Simulation summary

With r²SCAN, we obtain for indium-doped wurtzite Zn0.67Mg0.33O (4.17% of the cation sites) with 2.08% compensating cation vacancies (zero stress, one Zn29Mg16In2O48 special quasirandom structure (SQS)) (remark: not checked against measurements; functionals disagree widely) a thickness coupling coefficient kt² of 19.7 %.
With r²SCAN, we obtain for wurtzite ZnO with Sn on 2.08% of the cation sites and compensating vacancies on 2.08% of the cation sites (stress-free, one quasi-random Zn46SnO48 cell) (remark: not checked against measurements) a thickness coupling coefficient kt² of 10.5 %.
With HSE, we obtain for wurtzite GaN co-doped with Be (12.5% of cation sites) and Ge (12.5% of cation sites) (zero stress, one Ga36Be6Ge6N48 special quasirandom structure (SQS)) (remark: not checked against measurements) a thickness coupling coefficient kt² of 0.9 %.
With r²SCAN, we obtain for ZnS (wurtzite), Ca content 8.33% of cation sites (zero stress, one Zn44Ca4S48 special quasirandom structure (SQS)) (remark: not checked against measurements) a thickness coupling coefficient kt² of 2.8 %.
With HSE, we obtain for wurtzite GaN co-doped with Li (8.33% of cation sites) and Zr (16.7% of cation sites) (zero stress, one Ga36Zr8Li4N48 special quasirandom structure (SQS)) (remark: not checked against measurements) a thickness coupling coefficient kt² of 9.0 %.